According to ωB97M-V/SMD//B3LYP-D4 with 12 explicit outer waters, the formation of [WO2(C4H4O6)(OH)]⁻ from aqueous [WO(C4H4O6)(OH)2(H2O)] with release of H2O and H⁺ (ligand, in any protonation state: L-tartrate) (remark: this method missed its lab check; the method's mean absolute error on like measurements is 1.6 log units) has a −log Ka at 25 °C of -0.4 and a standard Gibbs free energy of reaction at 25 °C of -2.3 kJ/mol.

According to r2SCAN, Al on In's site in bixbyite In2O3 (Ia-3) (S6-symmetric In site, neutral) has an Al self-force constant along the softest principal axis of 10.7 eV/Å², a middle eigenvalue of the on-site force-constant matrix of Al of 13.5 eV/Å² and an on-site force constant of Al along the stiffest direction of 13.5 eV/Å².

At the r²SCAN+rVV10 level, interstitial C in AlSb (F-43m) shows a nearest-neighbor C-Al distance (charge state +1) of 1.94 Å, a nearest-neighbor C-Al distance (charge state -1) of 1.95 Å and a nearest-neighbor C-Al distance (charge state -2) of 1.91 Å.

At the HSE06 on r²SCAN+rVV10 geometries level, Ga-doped m-ZrO2 (P21/c), 6.25 cat% Ga, with 1.56% compensating O vacancies (epitaxial constraint: polar phase (111), biaxial strain +1%, orientation of lowest energy for this phase, 1 SQS, Zr30Ga2O63) (remark: not checked against measurements) shows a calculated bandgap energy (counting any defect levels) of 5.1 eV.

At the B2GP-PLYP-D3(BJ)//ωB97X-D3(BJ) level, the S2⁻ + S dissociation channel of electron attachment to an isolated S3 molecule (parent molecule: trisulfur) (remark: not checked against measurements) shows a thermochemical threshold at 0 K of 0.92 eV.

At the r²SCAN molecular dynamics level, the recoil ejection of S from the surface of monolayer WS2 (1.39 nm² slab at 0 K, outermost S launched along the outward normal, 3 bonds to substrate W) (remark: not checked against measurements; from the kinematics of one elastic head-on hit from behind, so not a sputtering threshold) shows an E_min for He ions to deliver the threshold recoil of 16.3 eV, an E_min for Ne ions to deliver the threshold recoil of 6.80 eV, an E_min for Ar ions to deliver the threshold recoil of 6.52 eV, an E_min for Kr ions to deliver the threshold recoil of 8.05 eV, an E_min for Xe ions to deliver the threshold recoil of 10.2 eV and an electron energy at which the maximum energy transfer T_max equals the threshold recoil energy of 86.8 keV.

According to HSE06, the point defect Ge_{N} in AlN (charge +1, spin 1, about Cs symmetry, nucleus: Al with 3 N at 1.84 to 1.87 Å and 1 Ge at 2.32 Å, 2.32 Å from the atom with the most spin, mean of 2 alike) (remark: the isotropic part lacks core polarization) has a ²⁷Al Fermi contact coupling A_iso of 31.2 MHz and a b(²⁷Al) = (A∥ − A_iso)/2 of 8.36 MHz.

According to ωB97M-V//ωB97X-D3(BJ), gaseous AlMe(SH) (name: methyl(sulfanyl)aluminium) (remark: not checked against measurements) has an IE_v of 7.40 eV, an adiabatic ionisation energy of 6.55 eV, a vertical EA of 1.09 eV, an AEA of 1.49 eV and an anion vertical electron detachment energy (VEDE) of 1.76 eV.

At the RPBE on rescaled PBEsol geometries level, the (223) surface of CoSi2 (fluorite structure, unreconstructed, terrace ending in a whole Si-Co-Si layer, vicinal to (111), second lowest-energy edge termination in PBEsol at midway chemical potentials, whose least coordinated atom is Si with 5 neighbours, stoichiometric) (remark: not checked against measurements) shows an E_vac − EF of 4.8 eV.

At the r²SCAN+rVV10//rev-vdW-DF2 level, AlH(CH3)Br/Al3Ta(110) (Al-terminated) (remark: the same calculation in rev-vdW-DF2 missed its lab check) shows an adsorption energy E_ads (negative = bound) of -2.26 eV and a ΔEf [Al(s), HBr(g), CH4(g), H2(g) reference] of -2.21 eV.

At the LAK on r²SCAN geometries level, an O atom (bonded to 3 Ga at 1.82 to 1.91 Å) (the higher in coupling of 2 such) in a-Ga2O3 (quenched sample no. 2, free of defects) (remark: such values missed their lab check; a learned potential made the glass) shows a NQCC C_Q for ¹⁷O of 4.78 MHz.

According to r²SCAN on HSE06 geometries, the point defect C_{Al} in alpha-Al2O3 (charge +3, spin 1, about C1 symmetry, nucleus: O with 4 Al at 1.87 to 2.06 Å, 2.44 Å from the atom with the most spin) has an atomic spin population (Voronoi partitioning) of 0.184 electrons.

According to r²SCAN+rVV10, a Br atom (bonded to 3 Mo of the surface; one of 2 alike) of reacted Br2 (split into 2 × Br (on Mo)) on Mo(110) (clean surface) (surface coverage 0.89 nm⁻²) (remark: other products may be lower) has a closest Br–Mo contact distance to the surface of 2.63 Å, a max. Br-Mo bond length (adsorbate-substrate) of 2.73 Å and a height above the topmost non-hydrogen atom of the adsorbate-free surface of 2.1 Å.

According to transition-state theory on r²SCAN+rVV10, methoxo(methyl)bis(methylcyclopentadienyl)hafnium adsorbed on a full inhibitor layer of acetic acid (bound by AcOH → C2H3O2* + ½ H2; 6.7 per nm²), less one molecule per cell, on bare Cu(111) slab (surface cell area 1.48 nm²) (remark: not checked against measurements; the inhibitors move aside, over an unknown barrier; with estimated vibrations) has an Arrhenius parameter Ea of molecular desorption at 250 °C of 0.66 eV, a log10 of the prefactor of molecular desorption in s⁻¹ at 250 °C of 18.8, a common logarithm of k_des in s⁻¹ for the molecularly adsorbed species leaving intact at 150 °C of 10.9 and a common logarithm of k_des in s⁻¹ for the molecularly adsorbed species leaving intact at 250 °C of 12.4.

At the rev-vdW-DF2 level, CH adsorbed on the Ni/Si-terminated NiSi(111) surface shows a total net Bader charge summed over the adsorbate atoms of -1.69 e, a ΔΦ upon adsorption (1 adsorbate per 1.16 nm²) of -0.14 eV and a highest adsorbate normal-mode frequency (harmonic approximation) of 3003 cm⁻¹.

According to non-spin-polarized r²SCAN+rVV10//rev-vdW-DF2 in VASP, the reaction C2H4* → 2 CH2* on Al3Ti(110) (remark: the same calculation in rev-vdW-DF2 missed its lab check; these minima needn't be the lowest) has a forward Eb with the local minimum just ahead of the TS on the path as initial state of 1.016 eV and a barrier of the reverse reaction from the nearest minimum on the product side of the transition state of 1.369 eV.